{"compound": "thermal ALD of Cu on Cu(111) from Cu(hfac)2, then NH3", "system": "doses: 10 Pa for 2 s then 100 Pa for 10 s, with 5 s purges, hfac: hexafluoroacetylacetonate", "method": "a mean-field microkinetic model on rev-vdW-DF2 (worse than guessing on published processes)", "remark": "this model missed its lab check; the precursor already loosens a ligand as it lands; the model has no sink for the precursor's carbon, so any that stays limits growth; saturation is unsure, as dense layers rebuild the surface; no growth of Cu, with solid C favoured; that may be false, as this functional puts deposition too far uphill", "net Cu GPC at 100 °C [atoms/nm²]": 0.00, "net Cu GPC at 200 °C [atoms/nm²]": 0.00, "net Cu GPC at 300 °C [atoms/nm²]": 0.00, "net Cu GPC at 400 °C [atoms/nm²]": 0.00}